[DFT (PBEsol)] Sc segregated at the Σ5 (210)[001] symmetric tilt grain boundary in fcc Ir, 1 solute atom per 0.83 nm² (remark: the same calculation in r2SCAN missed its lab check): min E_seg vs. substitutional solute in bulk Ir (E_seg < 0: segregation favored) = -0.81 eV
[DFT (r2SCAN)] Co at the coincidence interface of Ir(111) with Si-terminated 3C-SiC(111), one solute atom per 0.77 nm², matched at 4:3 surface cells, rotated by 30°, SiC strained by 1.9% and 1.9% (remark: not checked against measurements; an idealized interface, with no sites tried inside the SiC): min E_seg vs. substitutional solute in bulk Ir (E_seg < 0: segregation favored) = -0.24 eV
[DFT (r2SCAN)] P at the Ir(111)/β-Si3N4(0001) coincidence interface, Ir-site substitutional solute 0.4 Å off the interface plane, 1 solute per 1.60 nm², 25:3 surface-cell ratio, 30° in-plane rotation, Si3N4 under 3.2% and 3.2% strain (remark: not checked against measurements; an idealized interface, with no sites tried inside the Si3N4): segregation energy from substitutional solution in bulk iridium (negative when the solute is bound) = -1.98 eV
[RPBE] S segregant at the O-terminated Ir(111)/SiO2(0001) coincidence interface (SiO2 as α-quartz), one solute per 0.83 nm² of interface, lattice-matched at 13:4 surface cells with a 13.9° twist, mismatch strain of -0.4% and -0.4% taken up by SiO2 (remark: not checked against measurements; an idealized interface, with no sites tried inside the SiO2; the partner has distorted): min E_seg vs. substitutional solute in bulk Ir (E_seg < 0: segregation favored) = -2.59 eV